| Crystal | Symmetry | Method | Surface energy [J/m²] |
|---|---|---|---|
| ThHg6(101) surface | P4/mmm | r²SCAN | 0.7 |